DFT results

r2SCAN+rVV10 gives the reaction Si-O + H2 → Si-H + H-O of one molecule with one Si-O bond in SiO₂ in the amorphous state (for the bond with the lowest-energy transition state found) (remark: barely checked against measurements; a learned potential made the glass; probably about 0.2 eV too low, to judge by coupled cluster on molecules) an activation barrier (from the molecule's lowest state beside the bond) of 1.89 eV.